Simulation summary

According to HSE06-D3(BJ)//r2SCAN+rVV10, the etch step (*O)SiF3 + H2O(g) → *OH + SiF3(OH)(g) (H2O breaking the last Si-O back bond; once the site has reacted with 2 HF) on amorphous SiO$_2$ surface with 4.1 OH nm⁻² (initial bond lengths at one Si site: Si–F 1.56, 1.57, 1.57 Å, Si–O 1.60 Å, cell area 1.45 nm²) (remark: not checked against measurements; a better way to the gas may need less; one patch of a glass that a learned potential made; one site of one small amorphous model; the surface is metastable, as it has a lower form) has a desorption energy (E$_{des}$) of the gas-phase product of 0.69 eV.